Simulation summary

crystal  space group  method  result
Ba2IrPtGa2  P21  r2SCAN  ρ 8.31 g/cc; E_compound − E_competing phases 16 meV atom⁻¹; crystal binding energy relative to isolated atoms 4.49 eV atom⁻¹; electronic density of states at the Fermi level N(EF) 0.51 per eV per atom
Al3BO6  P-1  r2SCAN  ρ 3.80 g/cc; E_compound − E_competing phases 138 meV atom⁻¹; crystal binding energy relative to isolated atoms 6.41 eV atom⁻¹